## In-Ga-Zn oxide (amorphous, 3:1:2 metal atomic ratio), In atom (bonded to 6 O at 2.06 to 2.42 Å), defect-free quenched configuration #1
r2SCAN with semicore states results
remark: such values missed their lab check, which had only other elements; a learned potential made the glass
¹¹⁵In quadrupole coupling C_Q (eQV_zz/h): -244 MHz

## decomposition of surface-bound CCCHCO to surface-bound CCHCC and oxygen adatom on Cu(111)
r2SCAN+rVV10//rev-vdW-DF2 results
remark: not checked against measurements
reaction energy at infinite separation of the adsorbed species: 0.86 eV